Compound, Symmetry, Functional, Conduction-band effective mass [m_0]
orthorhombic CrO₄VZn, Imma, r2SCAN+U, 4.40